* one Sc atom on a free-standing octahedral (1T) HfS2 monolayer missing one S atom from the upper face and a nearest S atom from the lower face: HSE06+rVV10 on r2SCAN+rVV10 geometries (remark: the same calculation in r2SCAN+rVV10 missed its lab check) energy relative to the free atom (at the transition state for passing through) -2.62 eV, energy relative to an adatom on the pristine sheet (at the transition state for passing through) 1.22 eV
* lone Cr atom on unsupported monolayer 1H-MoS2 with one S vacancy on the upper face, under 4% in-plane biaxial tension: r2SCAN+rVV10 (remark: this method missed its lab check; the top is a crossing of two electronic states) energy relative to the free atom (at the transition state for passing through) -0.24 eV, energy relative to bulk Cr (at the transition state for passing through) 3.51 eV, energy relative to an adatom on the pristine sheet (at the transition state for passing through) 1.62 eV
* one Se atom on free-standing graphene with a divacancy rebuilt as three pentagons and three heptagons: rev-vdW-DF2 on r2SCAN+rVV10 geometries (remark: r2SCAN+rVV10 missed the one such barrier measured; bonds of the sheet break open; partly strain, at r2SCAN+rVV10's lattice constant) energy relative to the free atom (at the transition state for passing through) 3.23 eV
* one Re atom on suspended single-layer 1H-WSe2 with two adjacent Se2 double vacancies, each an empty column: HSE06+rVV10 on r2SCAN+rVV10 geometries (remark: the same calculation in r2SCAN+rVV10 missed its lab check) energy relative to the free atom (at the transition state for passing through) -5.02 eV, energy relative to an adatom on the pristine sheet (at the transition state for passing through) -4.47 eV